Compound	Space group	Theory	Calculated VBM–CBM gap [eV]
trigonal Cs2F6Se	P-3m1, no. 164	HSE06	5.49